Simulation summary

Calculations on AmKO<sub>3</sub> [#221] with r2SCAN yield a mean Bader basin volume (K) of 17.8 Å³, a mean Bader basin volume (Am) of 14.3 Å³ and a mean Bader basin volume (O) of 14.6 Å³.
Calculations on CrHfSb<sub>4</sub> [#8] with r2SCAN yield a mean Bader charge (Hf) of 1.43 e, a mean Bader charge (Cr) of 0.68 e and a mean Bader charge (Sb) of -0.53 e.